DFT results

Formula & Space group & Case & Method & Energy relative to the unstrained cell [meV/atom] & Mean in-plane stress, positive in tension [GPa] \\
\hline
wurtz-kesterite Ag2S4SiZn & - & -1.5% biaxial strain parallel to (010) & PBEsol & 2.962 & -1.568 \\
Ba2SrAs2 & P-3m1 & +1.5% biaxial strain in the (0001) plane, other dimensions held & LDA & 4.200 & 1.325 \\
intermetallic Hf4RhZn & P4/mmm & +2% biaxial strain parallel to (001) & MACE-MPA-0 (machine-learned potential) & 6.842 & 2.990 \\
gallium aluminum nitride GaAl2N3 & Immm & biaxially strained by +1.5% in the (010) plane, cell otherwise fixed & r2SCAN & 6.767 & 8.327 \\